DFT results

Mg₄ZnSn₃ (space group P4/mmm), (110) face, thickness t = 6.8 Å | HISS | calculated VBM–CBM gap 0.00 eV
MgZn₃STe₃ (space group Pm) | SOGGA | calculated VBM–CBM gap 0.53 eV
hexagonal CsVCl3 (space group P63/mmc), (11-20) surface, 7.2 Å film | HSEsol (remark: not the ground state) | calculated VBM–CBM gap 2.98 eV
Cs₂RbKCd₄P₄ (space group C2/m) | N12-SX | calculated VBM–CBM gap 1.06 eV
In₃Ga₂SbAs₄ (space group Cm) | GGA-PBEsol | calculated VBM–CBM gap 0.00 eV
Mg₃Y₃IrZn₂ (space group P-62m) | GGA-PBEsol | calculated VBM–CBM gap 0.00 eV
TaCuZn₂, (110)-oriented film, about 8 Å thick, with gold in place of the outermost copper | HSE | calculated VBM–CBM gap 0.00 eV
NbPt₃Al₂ (space group P4/mmm), (101) face, thickness t = 5.5 Å | HSE | calculated VBM–CBM gap 0.00 eV
Ag4CuIn (space group P3m1), (11-20) surface, 4.4 Å film | HSE | calculated VBM–CBM gap 0.00 eV
Fe₂Mn (space group P-3m1) | DFT-LDA | calculated VBM–CBM gap 0.00 eV
Hf2Rh2In (space group P4/mbm), (101) surface, 10.3 Å film | HSE | calculated VBM–CBM gap 0.00 eV
Co3Ge4 (space group C2/m) | HSE | calculated VBM–CBM gap 0.00 eV
Y₂Au₂Bi (space group P4/mbm) | r2SCAN+rVV10 | calculated VBM–CBM gap 0.00 eV
IrCo (space group R-3m), (10-11) surface, 4.5 Å film | HSE | calculated VBM–CBM gap 0.00 eV
Sc₂WBiO₈ (space group Cmmm), (010) face, thickness t = 10.3 Å | HSE | calculated VBM–CBM gap 0.00 eV
KRh₂P₂ (space group I4/mmm), (101) face, thickness t = 11.1 Å | vdW-DF-cx | calculated VBM–CBM gap 0.00 eV
CsAuC₂ (space group P4/mmm), (110) face, thickness t = 13.4 Å | HSEsol | calculated VBM–CBM gap 2.69 eV
ScPdIn₂, (001)-oriented film, thickness t ≈ 11 Å (ordered-cell indices), Mg substitution at the outermost In sites | HSE | calculated VBM–CBM gap 0.00 eV
Mg₂La₃In (space group P4/mmm), (101) face, thickness t = 14.8 Å | HSE | calculated VBM–CBM gap 0.00 eV
Eu2CN2Cl2 (space group C2/m) | HSE12 | calculated VBM–CBM gap 3.66 eV
BaCu₂Ge (space group C2/m) | MS1 | calculated VBM–CBM gap 0.00 eV
ordered Hf₀.₄Zr₀.₆N (space group I4/mmm) | GGA-PBEsol | calculated VBM–CBM gap 0.00 eV
HfPo (space group P6₃/mmc), (10-10) face, thickness t = 6.4 Å | HSEsol | calculated VBM–CBM gap 0.37 eV
In4P3As, (11-20) film, about 10 Å thick ({110} on the underlying cubic axes) | GGA-PBEsol | calculated VBM–CBM gap 0.94 eV